formula; case; theory; remark; ¹⁷O quadrupolar coupling constant C_Q [MHz]; η (EFG)
InGaZnO₄ (amorphous, low density, 5.53 g/cm³); "O atom (bonded to 3 In; 2.79 Å from the defect) at interstitial H (charge -1; as H on metal; nearest metals Zn at 1.6 Å, Ga at 2.0 Å, Zn at 3.0 Å, Zn at 3.1 Å and In at 3.2 Å)"; r²SCAN; "such values missed their lab check; a learned potential made the glass; usually not the lowest form at this charge"; 3.25; 0.29